Simulation summary

compound, space group, case, method, result
α-quartz-type AsGaO4, -, -, GGA-PBEsol, total (electronic + ionic) dielectric constant 6.5
BiSbSeTe2, C2/m, "freestanding sheet, 2 layers thick", PBE+D3(BJ), average distance from each atom to its closest neighbor 3.000 Å; distance between the outermost atomic planes 17.11 Å; mean layer spacing 9.912 Å